Calculated properties

At the DFT-HSE06 level, AgFe4F14 in No. 58 shows a HSE06-calculated average altermagnetic (AM) splitting of opposite-spin bands of 0.127 eV. According to DFT-r2SCAN, Ba3YWAs5 in No. 2 has a formation energy per atom of -1.2 eV/atom. According to DFT-r2SCAN, Co16Ni8Au3 in P-3m1 (remark: the magnetic order is undecided) has a total magnetic moment per atom of 1.3 Bohr magnetons per atom. At the DFT-r2SCAN level, Ag2VCO2F6(1 -1 1) surface in No. 2 shows an E_surf of 0.1 J/m2. According to DFT-r2SCAN, Nb2InSn in Pm has a V/N of 22 Å^3/atom. According to DFT-r2SCAN, LuScVFe3 in No. 186 has a V/N of 16 Å^3/atom. At the DFT-r2SCAN level, LaCm3Co8 in No. 115 shows a density of 11.61 g/cm³, a formation energy with respect to competing phases of 51 meV atom⁻¹, a cohesive energy of 4.43 eV/atom and a total DOS at the Fermi energy of 0.62 per eV per atom. According to r²SCAN+rVV10, RbCdInBi2(1 0 1) surface in No. 11 has a WF of 4.0 eV. According to HSE06+D3, CBi2 in P-3m1 has a V/N of 26 Å^3/atom. At the r²SCAN+U level, CuMn3O4 in No. 12 shows a formation energy per atom of -1.7 eV/atom. At the r²SCAN+rVV10 level, CuHfTaTe5 in No. 12 shows a density of 7.72 g/cm³, a formation energy with respect to competing phases of 34 meV atom⁻¹, a cohesive energy of 4.50 eV/atom and a total DOS at the Fermi energy of 0.17 per eV per atom. At the DFT-r2SCAN level, HfMnZn2 in P-3m1 shows a V/N of 16 Å^3/atom. At the r²SCAN+rVV10 level, IrSF in No. 12 shows a density of 8.70 g/cm³, a formation energy with respect to competing phases of 85 meV atom⁻¹ and a cohesive energy of 4.77 eV/atom. According to DFT-r2SCAN, Mg2Zn2SiN4 in No. 121 has a density of 4.30 g/cm³, a formation energy with respect to competing phases of 201 meV atom⁻¹ and a cohesive energy of 3.96 eV/atom. According to DFT-r2SCAN, Mg2Ga2O3 in P-3m1 has a density of 4.82 g/cm³, a formation energy with respect to competing phases of 78 meV atom⁻¹, a cohesive energy of 4.65 eV/atom and a total DOS at the Fermi energy of 0.07 per eV per atom. According to DFT-r2SCAN, ZrFe2Cu in No. 115 has a density of 7.82 g/cm³, a formation energy with respect to competing phases of 26 meV atom⁻¹, a cohesive energy of 4.87 eV/atom and a total DOS at the Fermi energy of 0.55 per eV per atom. At the r²SCAN+U level, Mn2HfF12 in R-3 shows a mean discharge potential against lithium with a lower cut-off of 1.5 V of 3.37 V, a Li storage capacity down to 1.5 V of 415 mAh/g and a volume change on Li uptake down to 1.5 V of 5 %. According to r²SCAN+U, Li2Fe3O5 in Pnna has a total magnetic moment per atom of 0.0 Bohr magnetons per atom. At the PBEsol+DMFT at 600 K with a fixed double counting level, Ti6MnAs in No. 200 (double counting: fixed, bands: pbesol, kelvin: 600) shows a magnetic-ion character at the poorer band edge in DMFT, set to 0 if gapless or if a wide band determines the gap of 0.00 %. According to DFT-r2SCAN, La2MnCd2P4 in No. 11 has a density of 5.21 g/cm³, a formation energy with respect to competing phases of 11 meV atom⁻¹, a cohesive energy of 3.96 eV/atom and a total DOS at the Fermi energy of 0.08 per eV per atom. At the DFT-HSE06 level, GeSeS2 in R-3 shows a calculated smallest direct band-gap energy Eg,dir of 2.79 eV. At the r²SCAN+U level, Cu2SiO4 in P42/nnm shows an incompressibility of 115 GPa. According to DFT-r2SCAN, CsMgCl3·6H2O(1 1 2) surface in No. 15 has an E_surf of 0.2 J/m2. According to DFT-r2SCAN, Rb3AgO in Pm-3m has an incompressibility of 16 GPa. According to DFT-r2SCAN, La2Co3Ni7 in P6/mmm has a density of 8.44 g/cm³, a formation energy with respect to competing phases of 51 meV atom⁻¹, a cohesive energy of 4.69 eV/atom and a total DOS at the Fermi energy of 0.98 per eV per atom. According to DFT-r2SCAN, LiHgPb2 in No. 123 has a total magnetic moment per atom of 0.0 Bohr magnetons per atom. At the DFT-r2SCAN level, Ti4MoNi3 in No. 51 shows a total magnetic moment per atom of 0.0 Bohr magnetons per atom. At the DFT-r2SCAN level, Ir2Zn3Sn5 in No. 15 shows a V/N of 21 Å^3/atom. At the DFT-r2SCAN level, W3Be4B4 in Immm shows a modulus of rigidity (G) of 193 GPa and a Young's modulus (Y) of 466 GPa. At the DFT-r2SCAN level, FeNi2Ge2 in No. 8 shows a modulus of rigidity (G) of 66 GPa and a Young's modulus (Y) of 172 GPa. According to DFT-r2SCAN, BiNbO4 in Cc has an electronic part of the relative permittivity at the r²SCAN level of 4.31. According to r²SCAN+U, NaFe3Pd2O9 in No. 167 has a maximum local magnetic moment of 3.73 μB, a saturation magnetisation μ_0M_s of 0.00 T and a ferromagnetic stabilization energy relative to the lowest competing magnetic order of -237 meV per magnetic atom.